BS₂Se₃Y₆ (space group C2/m), (010) face, 11.7 Å thick layer / DFT-PBEsol / WF 2.72 eV
Ti2MoAl, (110) film, about 14 Å thick, with W for the outermost Ti / LDA+SOC / WF 5.13 eV
TaGeTe4 (space group Cmc21), sheet, 1 layer / MS-PBEl / WF 4.35 eV
Ni₇Pd₅, (100)-oriented film, t_film ≈ 12 Å, surface ∥ parent {10-12}_hex / DFT-PBEsol / WF 5.08 eV
Co₄Fe₃ (space group I4/mmm), (101) face, 8.3 Å thick layer / DFT-r2SCAN / WF 4.05 eV
SnAs (space group I4mm), (100) surface, 5.9 Å film / DFT-r2SCAN / WF 4.85 eV
Pd₅Sn (space group C2/m), (100) face, 12.4 Å thick layer / HSE12 / WF 4.65 eV
Rh₄Ru (space group R3̄m), (101̄1) face, 6.9 Å thick layer / DFT-PBEsol / WF 4.91 eV
Rh₅RuY₆ (space group Cmmm), (010) face, 14.3 Å thick layer / SOGGA / WF 3.56 eV
Ga₃RhY₂, (101̄0)-oriented film, ~14 Å thick, indexed on the ordered crystal's axes, outermost Ga replaced by Al / DFT-PBEsol / WF 3.16 eV
BeHfSi (space group P6₃/mmc), (112̄0) face, 9.2 Å thick layer / DFT (LDA) / WF 4.78 eV
CoFePt (space group I4mm), (100) face, 5.3 Å thick layer / DFT-PBEsol / WF 4.91 eV